| formula | space group | system | method | result |
|---|---|---|---|---|
| orthorhombic AlMgCsS3 | C2221, no. 20 | no spin | r²SCAN+rVV10 | theoretical density 2.79 g/cm³; crystal binding energy relative to isolated atoms 4.05 eV/atom |
| orthorhombic SnBeAs2 | Pna21, no. 33 | - | r²SCAN+rVV10 | theoretical density 5.25 g/cm³; formation energy ΔE_cp relative to the most competing phases 9 meV per atom; crystal binding energy relative to isolated atoms 3.61 eV/atom |